Simulation summary

[r2SCAN+rVV10] AgIn5Se8 [P-42m]: hole mass (in the ab plane) = 0.90 m_e, hole mass (along c) = 37 m_e
[r2SCAN] CaTbCuSe3 [Cmcm]: hole mass (along c) = 0.51 m_e, hole mass (along a) = 1.1 m_e, hole mass (along b) = 2.1 m_e
[r2SCAN] Ag₃Bi₇S₁₂ [No. 12]: hole mass (along b) = 0.52 m_e, hole mass (at 5° from [10−1]) = 0.57 m_e, hole mass (at 25° from the normal to the bc plane) = 0.68 m_e
[r2SCAN] Sr₂BN₂Cl [No. 62]: hole mass (along a) = 1.3 m_e, hole mass (along b) = 6.5 m_e, hole mass (along c) = 8.8 m_e
[r2SCAN+U] CaNi₂O₄ [No. 13]: hole mass (along a) = 2.5 m_e, hole mass (normal to the ab plane) = 9.9 m_e, hole mass (along b) = 15 m_e
[r2SCAN] Ag₃Sc₃HfS₈ [No. 12]: hole mass (at 6° from a) = 0.52 m_e, hole mass (at 6° from the normal to the ab plane) = 1.0 m_e, hole mass (along b) = 1.1 m_e
[r2SCAN] montebrasite (LiAl(PO₄)(OH)): hole mass (at 17° from [1−11]) = 2.0 m_e, hole mass (at 11° from [111]) = 6.6 m_e, hole mass (at 16° from [10−1]) = 16 m_e
[r2SCAN+rVV10] RbTlCdBr6 [P312]: hole mass (in the ab plane) = 3.8 m_e